Within r2SCAN on HSE06 geometries, interstitial Ge in zinc-blende SiGe (F-43m) (an ordered alloy, charge +1, spin 1/2, about Cs symmetry, nucleus: Si with 4 Ge at 2.40 to 2.41 Å, 4.58 Å from the atom with the most spin, mean of 2 alike) (remark: this charge is never the stable one) is found to have a net spin on the atom (in its Voronoi cell) of 0.029 electrons.
Within r2SCAN+rVV10//rev-vdW-DF2, CHNC* → CH* + CN* on Ni(111) (remark: the same calculation in rev-vdW-DF2 missed its lab check) is found to have an activation barrier from the adsorbed reactant of 0.40 eV.
Within PBEsol ΔSCF on r2SCAN+rVV10 geometries, a surface O atom (bonded to 3 Ti, and to Hf of the adsorbate; level with the adsorbate-free surface's top heavy atom) beside the adsorbed product of the step O-H* + Hf(NMe2)4 → O-Hf(NMe2)3* + HNMe2 on TiN(111), with a full layer of O in the places of the next N, and H on one O in three (coverage 1.08 per nm²) (remark: its lab check passed, but had no case like this; an idealized termination; the product may have lower forms) is found to have a core-level O 1s binding energy (from the Fermi level, calibrated to one measured line) of 531.07 eV.
Within HSE06 ΔSCF on r2SCAN geometries, As on Si's site in alpha-quartz SiO2 (P3221) (charge +1, atom: Si with 4 O at 1.60 to 1.68 Å, 3.1 Å from the defect) (remark: such values missed their lab check; the frozen core may make Si's shifts 10 to 20% too large) is found to have a core-level Si 2p binding-energy shift (relative to the perfect crystal) of 1.21 eV.
The reaction Ru(C6H6)(chd) → C12H13Ru* + H* (by C-H scission; Ru(C6H6)(chd) = (benzene)(1,3-cyclohexadiene)ruthenium) at a full inhibitor layer of aniline (bound by aniline → C6H6N* + ½ H2; 1.9 per nm²), less one molecule per cell, on clean (0001) facet of Ru (at a gas pressure of 10 Pa, in a 1.57 nm² simulation cell) was studied in transition-state theory on r2SCAN+rVV10 (remark: not checked against measurements; an unconfirmed saddle; assumes that the H is carried off; with estimated vibrations), where its log10 of the net rate per site in s⁻¹, ignoring competing reactions (150 °C) equals 4.2, its log10 of the net rate per site in s⁻¹, ignoring competing reactions (250 °C) equals 4.2 and its log10 of the net rate per site in s⁻¹, ignoring competing reactions (350 °C) equals 4.1.
An O atom (bonded to 1 In, 1 Ga and 1 Zn; 2.60 Å from the defect) at interstitial H (charge -1; as H on metal; nearest metals In at 1.9 Å, Ga at 2.0 Å, Ga at 2.1 Å, Ga at 2.8 Å and Zn at 3.4 Å) in amorphous 4:2:3 indium-gallium-zinc oxide was studied in LAK on r2SCAN geometries (remark: such values missed their lab check; a learned potential made the glass; usually not the lowest form at this charge), where its quadrupole coupling C_Q of ¹⁷O equals 5.24 MHz.
the reaction SiFBr2I(g) + e⁻ → SiBr2I⁻(g) + F(g) was studied in r2SCAN-D4//ωB97X-D3(BJ) (remark: not checked against measurements), where its thermochemical threshold energy at 0 K equals 3.18 eV.
Within r2SCAN, interstitial H in amorphous In-Ga-Zn oxide (In:Ga:Zn = 1:4:1) (174-atom sample no. 5, Fermi level at the conduction band minimum, against ½H2) (remark: a learned potential made the glass; not checked against measurements; the trap may ionise in a larger cell) is found to have a formation energy at the most stable site (charge -1, as a hydroxyl beside two trapped electrons) of 0.32 eV.
Within LC-ωPBE-D3(BJ)/SMD//B3LYP-D4, the H2SO4-promoted aqueous-phase hydrolysis of the Si-O linkage in the Si(OH)2F-OSi(OH)3 cluster representing SiO2 (associative mechanism, 3 additional explicit waters, preformed etchant complex at 1 mol/L) (remark: this method missed its lab check) is found to have a Gibbs energy barrier at 25 °C (largest rise from the reactants or any minimum reached first) of 59.5 kJ/mol and a log10 of the Eyring rate per bond in s⁻¹ (25 °C, 1 mol/L of preassociated etchant) of 2.4.
the gas-phase ligand exchange Ti(CH3)Cl3 + Si2H6 → TiH(CH3)Cl2 + SiH3SiH2Cl was studied in PBE0-D3(BJ)//ωB97X-D3(BJ) (remark: not checked against measurements), where its reaction enthalpy at 298 K equals 107.8 kJ/mol.
Within DD-RSH-CAM, a Ta_i center in WO3 (P21/c) (remark: this charge state isn't settled) is found to have a distance from the Ta atom to its nearest neighbour, O (charge +5) of 1.94 Å.
An O atom (bonded to 2 In and 2 Zn; 2.44 Å from the defect) at an O vacancy (charge +2; the missing O was bonded to 2 In, 1 Ga and 1 Zn; nearest metals Zn at 2.2 Å, In at 2.5 Å, In at 2.6 Å, Ga at 3.0 Å and Ga at 3.3 Å) in low-density amorphous InGaZnO4 (5.53 g/cm³) was studied in LAK on r2SCAN geometries (remark: such values missed their lab check; a learned potential made the glass; includes a lasting rearrangement of the glass), where its quadrupole coupling C_Q of ¹⁷O equals 2.59 MHz.
B2 NiAl (Pm-3m) (averaged over orientations, single crystal with fully diffuse surfaces) was studied in PBEsol + a Boltzmann size-effect model (remark: not checked against measurements; its bulk resistivity comes from a calculation that missed its lab check), where its square-wire resistivity at 295 K (5 nm wide) equals 20.9 μΩ cm, its square-wire resistivity at 295 K (10 nm wide) equals 13.4 μΩ cm, its square-wire resistivity at 295 K (20 nm wide) equals 9.47 μΩ cm and its square-wire resistivity at 295 K (50 nm wide) equals 6.98 μΩ cm.
the surface step Pt(CH3)* + H* → Pt* + CH4* on the Pt(111) surface was studied in rev-vdW-DF2 (remark: the saddle is only one stage's, and another may be higher; DFT didn't follow the whole path), where its Pt-C distance in the transition state (breaking bond) equals 2.13 Å, its C-H distance in the transition state (forming bond) equals 1.56 Å, its magnitude of the transition state's imaginary frequency (rigid slab) equals 701 cm-1, its net Bader charge on the adsorbate in the transition state equals 0.16 e and its zero-point correction to the forward barrier equals 0.04 eV.
Within r2SCAN-D4//PBE0-D3(BJ), the gas-phase reaction CoCl2 → CoCl + Cl is found to have a reaction enthalpy at 298 K of 425.8 kJ/mol.
YNiAl3 (Pnma) (r2SCAN structure, axes b < a < c) was studied in r2SCAN, where its mean Fermi velocity equals 5.17 ×10⁵ m/s.
Interstitial C next to interstitial O in diamond cubic Si (Fd-3m) (charge +1, spin 1/2, about Cs symmetry, nucleus: O with 3 Si at 1.77 to 1.84 Å, part of the defect, 2.53 Å from the atom with the most spin) was studied in r2SCAN on HSE06 geometries (remark: sensitive to the k-mesh; in a test radical the isotropic part was over 25% off the all-electron value), where its isotropic ¹⁷O hyperfine coupling a equals 3.08 MHz and its axial ¹⁷O hyperfine coupling b (A∥ = a + 2b) equals 0.38 MHz.
Within scalar-relativistic LDA, a two-atom system of uncharged P and Nb in free space (lowest potential curve found, separated-atom asymptote set to zero) (remark: not checked against measurements) is found to have an interaction energy (0.2 Å apart) of 11172.3 eV, an interaction energy (0.25 Å apart) of 6837.4 eV, an interaction energy (0.3 Å apart) of 4464.5 eV, an interaction energy (0.35 Å apart) of 3088.3 eV, an interaction energy (0.4 Å apart) of 2225.2 eV and an interaction energy (0.45 Å apart) of 1604.4 eV.
An isolated [100] nanowire with a diameter of 0.46 nm, made of Ag (Fm-3m) (4 atoms per unit cell, T = 300 K, transport along the wire axis) was studied in RPBE on rescaled r2SCAN geometries (remark: not checked against measurements), where its ballistic conductance equals 3.00 G₀, its ballistic conductance per cross-sectional area equals 1.31 ×10¹⁵ S/m², its ratio to the bulk's ballistic conductance per area equals 1.60 and its ratio to the bulk's conductivity (at the same constant relaxation time) equals 1.05.
A Zn_Pb center in macedonite (PbTiO3) was studied in HSE06, where its distance from the Zn atom to its nearest neighbour, O (charge 0) equals 2.00 Å and its displacement of the Zn atom from the lattice site (charge 0) equals 0.94 Å.
Within one-shot HSE06 on r2SCAN+rVV10 orbitals and geometries, an unsupported 3-cation-layer (111) slab cleaved from ferroelectric o-Hf0.5Zr0.5O2 (Pca21) ([001] polar axis, Hf and Zr on alternating atomic planes, H2O adsorbed on both surfaces at 4 per 45 Å² each) (remark: not checked against measurements; some molecules are loosely bound and turn easily; sensitive to the arrangement of H; the k-mesh can miss a band edge) is found to have an electron affinity (from the bulk band edge, polarization's positive face) of 0.49 eV and an electron affinity (from the bulk band edge, polarization's negative face) of 2.87 eV.
SrZn5 (P6/mmm) (at the r2SCAN equilibrium geometry) was studied in PBEsol, where its product ρλ of resistivity and mean free path (constant mean free path, along a) equals 13.1 ×10⁻¹⁶ Ω m², its product ρλ of resistivity and mean free path (constant mean free path, along c) equals 10.5 ×10⁻¹⁶ Ω m² and its product ρλ of resistivity and mean free path (constant mean free path, from the conductivity's mean over directions) equals 12.1 ×10⁻¹⁶ Ω m².
A Zn atom (neighbours O at 1.97, 1.97, 2.01 and 2.13 Å; H at 1.83 Å; nearest metal Ga at 2.85 Å; 1.83 Å from the defect) at interstitial H (charge 0; as H on metal; nearest metals Zn at 1.8 Å, Zn at 2.3 Å, Ga at 2.5 Å, Ga at 2.9 Å and Ga at 3.1 Å) in amorphous gallium zinc oxide with an atomic Ga:Zn ratio of 5:1 was studied in LAK on r2SCAN geometries (remark: a learned potential made the glass; the isotropic part lacks core polarization; this form is never the stable one in HSE06), where its isotropic ⁶⁷Zn hyperfine coupling equals -37.6 MHz, its principal ⁶⁷Zn hyperfine value (smallest in size) equals -22.3 MHz, its principal ⁶⁷Zn hyperfine value (middle in size) equals -41.4 MHz and its principal ⁶⁷Zn hyperfine value (largest in size) equals -49.0 MHz.
the dissociation of gas-phase AlCl(NH3) on electron capture into neutral Cl and a loose fragment complex of overall formula Al(NH3)⁻ was studied in CCSD(T)//ωB97X-D3(BJ) (remark: not checked against measurements), where its thermochemical threshold energy at 0 K equals 4.99 eV.
Within r2SCAN+rVV10, the reaction Y* + 3 F* + 2 Hhfac(g) → Y vacancy + YF(hfac)2(g) + 2 HF(g) at a top Y atom (originally bonded to 3 O and 3 F) on fluorinated bixbyite Y2O3(111) with 3.1 F/nm² (1.94 nm² supercell) (remark: this method missed its lab check on which materials etch) is found to have an overall reaction energy per atom removed of 7.35 eV.
Within rev-vdW-DF2//r2SCAN+rVV10, an inhibitor layer of tris(dimethylamino)(methyl)silane (bound by SiMe(NMe2)3 → SiC5H15N2* + C2H6N*) on bare W(110) (1.48 nm² cell) (remark: r2SCAN+rVV10 missed its lab check on layers' densities and losses) is found to have a saturation coverage (until sites run out or further molecules gain over 1.7 eV less than the first) of 1.3 molecules per nm².
Within B2GP-PLYP-D3(BJ)//ωB97X-D3(BJ), the gas-phase ion-pair formation e⁻ + CoCp(C2H4)2 → Co(C2H4)2⁺ + Cp⁻ + e⁻ (remark: not checked against measurements) is found to have a thermochemical threshold energy at 0 K of 7.99 eV.
gaseous BBr3(OMe2) (name: tribromo(dimethyl ether)boron) was studied in ωB97M-V without VV10//ωB97X-D3(BJ) (remark: not checked against measurements), where its mean static electronic polarizability equals 16.2 Å³.
Within r2SCAN+rVV10, a rocksalt (RS) AlN supercell with 6.25 substitutional Zn atoms per 100 cation sites and 2.08 compensating vacancies per 100 N sites (σ = 0, single SQS configuration, Al45Zn3N47) is found to have a mean Bader charge of Al of 2.54 e, a mean Bader charge of Zn of 1.14 e and a mean Bader charge of N of -2.50 e.
Within LAK on r2SCAN geometries, an O atom (neighbours Ga at 1.87 Å (which has 4 O), Zn at 1.93 Å (4 O), In at 2.06 Å (3 O); 3.46 Å from the defect) at an O vacancy (charge +1; the missing O was bonded to 1 In, 1 Ga and 2 Zn; nearest metals In at 1.8 Å, Zn at 2.4 Å, Zn at 2.4 Å, Ga at 2.7 Å and Zn at 3.4 Å) in amorphous 1:1:2 indium-gallium-zinc oxide (remark: a learned potential made the glass; this form is never the stable one in HSE06) is found to have a net s spin on the atom (in its PAW sphere) of 0.004 electrons and a net p spin on the atom (in its PAW sphere) of 0.061 electrons.
Within PBE0-D3(BJ), gaseous TeHI is found to have a dipole moment of 1.04 D, a HOMO energy of -6.46 eV, a calculated HOMO-LUMO gap of 3.64 eV, a zero-point energy of 17.7 kJ/mol, a standard entropy at 298 K of 292 J/(mol K) and a harmonic wavenumber of the strongest infrared band of 2143 cm-1.
the gas-phase dissociation ZnPh2⁻ → ZnPh⁻ + Ph was studied in ωB97M-V//ωB97X-D3(BJ) (remark: not checked against measurements; the ion is at best metastable), where its dissociation energy at 0 K equals 2.37 eV.